First-principles data

Task: estimate the PET-MAD-S 1.6 (machine-learned potential) result for Cd₃Hg₂ZnTe₆ (space group Cm, No. 8).
Answer: volume per atom 34 Å³/atom

Q: What does DFT-r2SCAN give for CaCu₄In (space group F-43m, No. 216) (+1% (110) biaxial strain)?
A: The volume per atom is 16 Å³/atom.